According to LDA, HfNiSi₂ (P4/nmm) has a formation enthalpy of -0.72 eV/atom. According to r²SCAN, Ti₂CuAg₃ (P6̄m2) ((112̄0) plane strained biaxially by -0.75%) has a lattice constant a of 4.539 angstrom, a lattice constant c of 5.286 angstrom, a theoretical density of 8.444 g/cm^3, a ⟨dNN⟩ of 2.591 angstrom, a smallest first-neighbour distance of copper of 2.620 angstrom and a distance from copper to the furthest atom in its first coordination sphere of 2.933 angstrom. According to rMGGAC, LaAuSO₂ (P2₁) ((001) plane strained biaxially by -3.6%) has a calculated minimum direct band gap of 1.944 eV. According to HSE06, Rb4HClBr2 (P2/m) (-3% uniaxial strain along [001], other dimensions held) has a calculated minimum direct band gap of 4.796 eV, a ΔE vs. the undeformed cell of 2.435 meV atom⁻¹ and a uniaxial tensile stress (negative in compression) of -0.709 GPa. According to PET-OMAD-S (machine-learned potential), Pb₅Se₄Te (C2/m) has a cell volume per atom of 29.4 Å³ per atom. According to PBEsol, HfTaTiSi₆ (P2) has a lowest Γ-point phonon frequency excluding acoustic modes (imaginary reported as negative) of 99.93 cm-1, an electron-phonon mass enhancement parameter λ of 0.248 and an electronic mean free path ℓ at room temperature of 14.93 nm. According to r²SCAN, MgAs2 (Pna21) has an average ε∞ of 7.824 and a zero-frequency electronic refractive index (directional average) of 2.797. At the r²SCAN level, stannite Cu₂ZnGeTe₄ (-1.5% [110] uniaxial strain) shows a lowest Γ-point phonon frequency excluding acoustic modes (imaginary reported as negative) of 54.91 cm-1.